Computed values

Task: estimate the RPA@r2SCAN result for Cu in Im-3m.
Answer: energy relative to the fcc structure 38.97 meV/atom

Q: What does r2SCAN meta-GGA give for BaTa4S6 in P4/mmm?
A: The formation energy is -1.19 eV per atom.

Task: estimate the SevenNet-0 (machine-learned potential) result for FeCoPt6 in I4/mmm.
Answer: bulk modulus 154 GPa

Task: estimate the RPA@PBEsol result for WRhNi2 in P4/mmm (remark: doubtful: it includes the strain energy of another functional's geometry).
Answer: formation energy 0.00 eV per atom

Q: What does r2SCAN meta-GGA give for FeMnCo2Pd8 in P-31m?
A: The volume is 14.2 Å³ per atom.

Task: estimate the HSE06+D3(BJ) result for C2N2O6S2 in C2/c (P = 1.5 GPa).
Answer: volume 12.0 Å³ per atom

Task: estimate the r2SCAN meta-GGA result for CoPd2CuSn4 in P3m1.
Answer: formation energy -0.20 eV per atom

Q: What does HSE06 hybrid DFT give for CrTl in Fd-3m?
A: The volume is 22.3 Å³ per atom.

Task: estimate the MACE-MPA-0 (machine-learned potential) result for CaLu2TiP4 in P2/m (remark: without LO-TO splitting).
Answer: highest zone-center phonon 335 cm⁻¹

Q: What does r2SCAN meta-GGA give for La5As4P in R-3m?
A: The formation energy is -1.85 eV per atom.

Q: What does DFT (PBEsol) give for MgZnO2 in C2/m (P = 4 GPa)?
A: The hole mass (harmonic mean over directions) is 1.022 m_e.

Q: What does vdW-DF-C09 give for C10CdMn2O10 in P-1?
A: The hole mass (harmonic mean over directions) is 3.040 m_e.

Q: What does DFT-LDA give for zinc blende MnTe (under biaxial strain of +1.5% in the (111) plane, other dimensions fixed)?
A: The orbital moment of the most magnetic element is 0.047 μB, the energy relative to the unstrained cell is 3.768 meV/atom and the mean in-plane stress, positive in tension is 1.151 GPa.

Q: What does r2SCAN meta-GGA give for MgZnGa2Al2O8 in Imm2 ((001) in-plane biaxial strain of -0.5%)?
A: The electron effective mass is 0.33 electron masses.

Task: estimate the r2SCAN+rVV10 result for Pb2Bi2Se5 in P-3m1 (lattice parameters set to Pb2Bi2S5 values).
Answer: mean distance to the nearest neighbour 2.869 Å and mean distance from the Se site to its first shell of neighbours 2.926 Å

Q: What does r2SCAN meta-GGA give for K2Sn4SeS7 in P1 ((010) in-plane biaxial strain of +3%)?
A: The electron effective mass is 0.74 electron masses.

Task: estimate the r2SCAN meta-GGA result for Ti2W5 in C2/m.
Answer: shortest distance from Ti to its first shell of neighbours 2.743 Å and longest distance from Ti to its first shell of neighbours 3.205 Å

Task: estimate the SCAN result for Sr2HfSnS6 in P4mm.
Answer: density of states within about 0.2 eV of the Fermi level 0.112 states/eV per atom

Task: estimate the rVV10 result for GeSnS2Se2 in Cm.
Answer: formation energy -0.26 eV per atom

Task: estimate the GW (G0W0 from PBE) result for MgGa3 in Pm-3m.
Answer: calculated band gap 0.00 eV

Q: What does revPBE0 give for K2LiGaF6 in Fm-3m?
A: The calculated band gap is 9.74 eV.

Task: estimate the r2SCAN meta-GGA result for YCdAsO in P4/nmm.
Answer: electron effective mass 0.18 electron masses

Task: estimate the r2SCAN meta-GGA result for BiGaWO6 in P312.
Answer: hole mass (harmonic mean over directions) 0.565 m_e, shear modulus (Hill average) 65.40 GPa, Young's modulus (Hill average) 171.5 GPa, elastic constant C11 281.9 GPa, elastic constant C12 134.8 GPa and elastic constant C13 101.7 GPa

Q: What does r2SCAN meta-GGA give for Hf2ZrSiO8 in Cmm2 (lattice parameters set to Hf2TiSiO8 values)?
A: The electron effective mass is 0.85 electron masses.

Task: estimate the LDA (VWN) result for Cu2RhCo4Ni in P4/mmm (lattice parameters set to Ir2RhCo4Ni values).
Answer: magnetic moment 1.02 μB per atom

Q: What does OFR2 give for W2Au in I4/mmm?
A: The calculated band gap is 0.00 eV.

Q: What does DFT-LDA give for CoAg in P4/nmm?
A: The density of states within about 0.2 eV of the Fermi level is 0.743 states/eV per atom, the mean Fermi velocity is 3.526 10⁵ m/s, the spin polarisation near the Fermi level is -51.76 %, the shear modulus (Hill average) is 60.46 GPa, the Young's modulus (Hill average) is 162.3 GPa and the elastic constant C11 is 265.1 GPa.

Q: What does r2SCAN meta-GGA give for Ga5AlN2Sb4 in P3m1 (on the lattice of Ga5AlN2As4)?
A: The density of states within about 0.4 eV of the Fermi level is 0.143 states/eV per atom.

Task: estimate the DFT (PBEsol) result for KHf2PbS6 in C2/c.
Answer: volume 24.7 Å³ per atom

Q: What does PBEsol+DMFT give for RuIr6Ag3 in P3m1?
A: The largest lasting moment of a d shell in the paramagnet is 0.121 μB, the largest instantaneous moment of a d shell is 1.578 μB and the mass enhancement of the quasiparticles is 1.031.

Task: estimate the PBEsol+SOC result for ZrPd2Sb in P63/mmc (lattice parameters set to ZrNi2Sb values).
Answer: calculated band gap 0.00 eV

Task: estimate the DFT (PBEsol) result for BaMgAsH in P4/nmm.
Answer: hole mass (harmonic mean over directions) 0.400 m_e, shear modulus (Hill average) 26.05 GPa, Young's modulus (Hill average) 63.79 GPa, elastic constant C11 96.05 GPa and elastic constant C12 14.93 GPa